Ge in the Mo Σ17 (530)[001] symmetric tilt GB (bcc), areal solute density 1/0.87 nm⁻² by r2SCAN meta-GGA (remark: not checked against measurements) => free-surface segregation energy from a substitutional site in bulk Mo (negative if bound) (solute at its most stable site on either fracture surface) -2.36 eV